DFT results

| compound | symmetry | method | remark | mixing enthalpy with respect to P6422 ZnTe and P6422 ZnSe [meV/atom] |
|---|---|---|---|---|
| SeTe5Zn6 | I222 | HSE06 | doubtful: it includes the strain energy of another functional's geometry | 9.207 |